Simulation summary

compound & space group & case & method & remark & result \\
\hline
ThFeH6 & R-3m & Y substituting for Th, on 1 of 4 sublattice sites & r2SCAN+SOC & - & net spin moment of the cell 0.997 μB; largest spin moment on one atom 0.430 μB; largest orbital moment on one atom, in size 0.004 μB \\
MgSc2Co & P4/mmm & Hf substituting for Sc, on 1 of 16 sublattice sites & r2SCAN meta-GGA & - & net spin moment of the cell 9.182 μB; largest spin moment on one atom 1.466 μB \\
In3GaSe2S2 & P3m1 & Zn substituting for In (site 4 of 6), 1 in 18 & r2SCAN+D3(BJ)-ATM & doubtful: the moment doesn't fit the electron count, so bands are partly filled on this k-mesh & net spin moment of the cell 0.556 μB; largest spin moment on one atom 0.051 μB \\
MnCr2Se4 & P-1 & neutral vacant Cr site, 28-atom supercell & r2SCAN meta-GGA & doubtful: the moment doesn't fit the electron count, so bands are partly filled on this k-mesh & net spin moment of the cell 2.227 μB; largest spin moment on one atom 4.028 μB \\
Mg3BN3 & P4/mmm & Fe substituting for B, on 1 of 8 sublattice sites & r2SCAN meta-GGA & doubtful & net spin moment of the cell 1 μB \\
MgY2GeO6 & R-3 & neutral vacant Mg site, 40-atom supercell & SOGGA & - & net spin moment of the cell 2 μB; largest spin moment on one atom 0.152 μB \\
ordered Cd0.5Zn0.5Se0.875Te0.125 & Pm & In substituting for Zn (site 4 of 4), on 1 of 8 sublattice sites & r2SCAN meta-GGA & doubtful: the moment doesn't fit the electron count, so bands are partly filled on this k-mesh & net spin moment of the cell 0.667 μB; largest spin moment on one atom 0.145 μB \\
ScZnCrO4 & Imma & neutral Sc vacancy, 28-atom cell & SOGGA & doubtful & net spin moment of the cell 0.022 μB; largest spin moment on one atom 2.078 μB \\
Li2O & Pnma & P substituting for O, 12.5% P substitution & v2-sregTM & - & net spin moment of the cell 1 μB; largest spin moment on one atom 0.306 μB \\
NaBaBO3 & C2/m & N substituting for O (site 1 of 2), 1 in 24 & r2SCAN meta-GGA & - & net spin moment of the cell 1 μB; largest spin moment on one atom 0.485 μB \\
hexagonal GaS & - & Cr substituting for Ga, on 1 of 16 sublattice sites & rev-vdW-DF2 & - & net spin moment of the cell 2.992 μB; largest spin moment on one atom 2.778 μB \\
GdNbO4 & C2/c & F substituting for O (3-fold site), 1 in 16 & DFT (PBEsol) & - & net spin moment of the cell 27 μB; largest spin moment on one atom 6.844 μB \\
Nb3TeCl7 & - & neutral Cl vacancy (site 2 of 3) in a sheet, 33-atom cell & DFT (PBEsol) & - & net spin moment of the cell 1 μB; largest spin moment on one atom 0.105 μB \\
Al6PAs5 & C2 & neutral vacant As site (site 3 of 3), 48-atom supercell & revTPSS & - & net spin moment of the cell 1 μB; largest spin moment on one atom 0.052 μB \\
ordered Sc0.5In0.5N & P3m1 & Pb substituting for Sc (site 1 of 3), on 1 of 9 sublattice sites & AM05 & doubtful: the moment doesn't fit the electron count, so bands are partly filled on this k-mesh & net spin moment of the cell 0.875 μB; largest spin moment on one atom 0.122 μB \\
BaIn2S2Se2 & Cccm & neutral Ba-on-In antisite, 28-atom supercell & AM05 & doubtful & net spin moment of the cell 0.001 μB; largest spin moment on one atom 0.000 μB \\
In5Ga3As8 & Pm & Sn substituting for As (site 4 of 8), 1 in 16 & DFT (PBEsol) & doubtful: the moment doesn't fit the electron count, so bands are partly filled on this k-mesh & net spin moment of the cell 0.614 μB; largest spin moment on one atom 0.111 μB \\
Y3AlO6 & R-3 & neutral vacant Y site, 40-atom supercell & r2SCAN meta-GGA & - & net spin moment of the cell 3 μB; largest spin moment on one atom 0.574 μB \\
K2MnH6 & Fm-3m & Al substituting for Mn, on 1 of 4 sublattice sites & DFT (PBEsol) & - & net spin moment of the cell 10 μB; largest spin moment on one atom 2.484 μB \\
MgZrTa2O8 & P2 & neutral vacant Ta site (site 1 of 2), 24-atom supercell & r2SCAN+D3(BJ) & - & net spin moment of the cell 5 μB; largest spin moment on one atom 1.134 μB \\
Cd5ZnS3Te3 & Cm & neutral interstitial Cd, 36-atom supercell & DFT-LDA & doubtful & net spin moment of the cell 0.008 μB \\
FeCoNi2B2 & Cm & Ir substituting for Co, 1 in 6 & HSE06 hybrid DFT & doubtful & net spin moment of the cell 30.14 μB \\
SrBiFeTiO6 & R3 & Se substituting for O (next to 1 Fe and 1 Ti), on 1 of 24 sublattice sites & r2SCAN meta-GGA & not the ground state & net spin moment of the cell 20 μB; largest spin moment on one atom 3.897 μB \\
monoclinic wolframite ScNbO4 & - & Na substituting for Sc, on 1 of 4 sublattice sites & DFT (PBEsol) & - & net spin moment of the cell 2 μB; largest spin moment on one atom 0.381 μB \\